Computed values

- amorphous InGaZnO_x (In/Ga/Zn molar ratio 1/4/1), O atom (bonded to 1 In and 2 Ga at 1.87 to 2.18 Å), non-defective cell, melt-quench realization 5: LAK on r2SCAN geometries (remark: such values missed their lab check; a learned potential made the glass) quadrupole coupling C_Q of ¹⁷O 5.25 MHz
- Re (space group P63/mmc), in tension along [10-10], other stresses relaxed: DFT-r2SCAN (remark: not checked against measurements; in r2SCAN the structure is unstable, or nearly so, even before it's strained; earlier instabilities weren't tested) engineering tensile strain at the peak stress 25 %
- reaction Ni(CH2CHCH2)(Cp)* → Ni(cyclo[CCHCHCHCH])(CH2CHCH2)* + H* on Al/Ni-terminated NiAl(110) precovered with 12.8 Al per nm², lateral cell area: 0.94 nm²: r2SCAN+rVV10//rev-vdW-DF2 (remark: this method puts whole depositions too far uphill; the surface itself rearranges; an adsorbate's ring lies on the surface, and has nearly left its metal; an adsorbed state may be short-lived) reaction energy (each species adsorbed separately) 0.05 eV
- HCOOH* dissociation into HCO* and OH* on O-precovered Ru(10-15) (8.9 O/nm²), lateral cell area: 1.35 nm²: optB88-vdW//rev-vdW-DF2 (remark: the same calculation in rev-vdW-DF2 missed its lab check on clean surfaces' barriers; the barrier may be too high, as the path starts above the reactants' lowest state; the layer rearranges into a higher form than its reference, and a lower one may exist; the search may have missed a lower arrangement of the layer; any barrier to entering the layer is left out) energy of the transition state relative to the gas-phase reactant 0.21 eV
- cubic Y2O3 (space group Ia-3), Si on Y's site next to Zr on Y's site, charge +1, spin 1/2, on the Y site with 6 O at a mean 2.28 Å and the Y site with 6 O at a mean 2.28 Å, about C1 symmetry, nucleus: O with 1 Zr at 2.19 Å and 3 Y at 2.25 to 2.34 Å, 2.19 Å from the atom with the most spin: PBEsol on HSE06 geometries (remark: this charge is never the stable one) isotropic ¹⁷O hyperfine coupling a -8.49 MHz, axial ¹⁷O hyperfine coupling b (A∥ = a + 2b) -2.10 MHz, quadrupole coupling eQVzz/h of ¹⁷O -1.07 MHz, net spin on the atom (in its Voronoi cell) 0.043 electrons
- ZrHfO4 (space group #7), complex of substitutional silicon on the hafnium site and a hydrogen interstitial defect, polar orthorhombic phase, Hf and Zr in alternate (001) planes, charge 0, spin 1/2, about C1 symmetry, nucleus: O with 1 Si at 1.66 Å and 2 Zr at 2.10 to 2.28 Å, 1.66 Å from the atom with the most spin: r2SCAN on HSE06 geometries (remark: this charge is never the stable one; in a test radical the isotropic part was over 25% off the all-electron value) isotropic ¹⁷O hyperfine coupling a -40.4 MHz, axial ¹⁷O hyperfine coupling b (A∥ = a + 2b) -9.06 MHz
- amorphous InGaZnO_x (In/Ga/Zn molar ratio 1/1/4), O atom (neighbours Zn at 1.95 Å (which has 4 O), In at 2.12 Å (4 O), In at 2.15 Å (4 O), Zn at 2.26 Å (4 O); 2.56 Å from the defect) at an O vacancy (charge 0; the missing O was bonded to 1 In, 1 Ga and 2 Zn; nearest metals Ga at 1.6 Å, Zn at 1.7 Å, In at 2.1 Å, Zn at 2.6 Å and Ga at 3.3 Å): DFT-r2SCAN (remark: such values missed their lab check; a learned potential made the glass) quadrupole coupling C_Q of ¹⁷O -2.89 MHz, field-gradient asymmetry η 0.79
- Re adatom on a free-standing 1T-TiS2 monolayer with a nearest-neighbour S divacancy across the layer, one vacancy in the top and one in the bottom face: RPBE on r2SCAN+rVV10 geometries (remark: the same calculation in r2SCAN+rVV10 missed its lab check; includes a lasting relaxation of the sheet; the empty opening is metastable) energy relative to the free atom (at the transition state for passing through) -3.42 eV, energy relative to an adatom on the pristine sheet (at the transition state for passing through) 0.89 eV
- SiC (space group #186), decohesion between adjacent (0001) planes, 6H polytype, cleaved between atomic layers 1.89 Å apart, giving one Si-terminated and one C-terminated surface: DFT-r2SCAN density of broken bonds 12.2 per nm², longitudinal elastic stiffness along the plane's normal 578 GPa
- clean (110) surface of tungsten, C atom (bonded to 2 H, C and I) of intact adsorbed EtI, adsorption density 0.88 nm⁻²: PBEsol ΔSCF on r2SCAN+rVV10 geometries (remark: not checked against measurements; at best metastable, as a reacted form is lower) core-level C 1s binding-energy shift (relative to C bonded to 2 H, C and I in gaseous EtI, after adding the adsorbate-free surface's work function) -2.70 eV
- perovskite superlattice with BaTiO3 and BaSnO3 layered parallel to the (110) plane, alternating 1 and 1 cation layers, stress-free, space group P4mm: r2SCAN+rVV10 (remark: not checked against measurements) effective coordination number of Sn 6, largest displacement of Sn from its ideal site 0.03 Å, mean bond length of Ti 1.942 Å, shortest bond of Ti 1.816 Å, effective coordination number of Ti 5.2, largest displacement of Ti from its ideal site 0.18 Å
- amorphous indium gallium oxide with an atomic In:Ga ratio of 1:2, O atom (neighbours Ga at 1.82 Å (which has 5 O), Ga at 1.89 Å (5 O), Ga at 2.04 Å (5 O)), non-defective cell, melt-quench realization 3: LAK ΔSCF on r2SCAN geometries (remark: not checked against measurements; a learned potential made the glass) core-level O 1s binding-energy shift (relative to its element's mean in the defect-free film) -0.19 eV